At the HISS level, an O vacancy with added 2 H near the interface of amorphous HfO2 on amorphous InGa3Zn2O8 (1.4 Å into the amorphous InGa3Zn2O8 from interface 1) (remark: one site in one model; shallow levels aren't counted; the passivant doesn't stay bonded at the defect; includes a wider rearrangement of the stack) shows a stable charge state at the VBM of amorphous InGa3Zn2O8 of 4 e and a stable charge state at the CBM of amorphous InGa3Zn2O8 of 2 e.
At the TASK level, Si_Ga with added H near the a-Al2O3/a-InGa3Zn2O8 interface (distance from interface 1 into the amorphous InGa3Zn2O8: 2.0 Å) (remark: one site in one model; shallow levels aren't counted; the passivant doesn't stay bonded at the defect; includes a wider rearrangement of the stack; its depth differs with its charge) shows a stable charge state at the VBM of amorphous InGa3Zn2O8 of 2 e and a stable charge state at the CBM of amorphous InGa3Zn2O8 of 0.00 e.